DFT results

Task: estimate the r²SCAN+rVV10 result for tetrakis(dimethylamido)titanium adsorbed on bare ruthenium(0001) (1.01 nm² cell) (remark: crowded by its periodic images).
Answer: shortest distance from the molecule's Ti to the surface's Ru 2.76 Å, shortest distance from the molecule's N to the surface's Ru 2.16 Å, largest relative Ti–N bond length change (elongation) in the adsorbed molecule 8 % and Bader charge of the adsorbate -0.11 e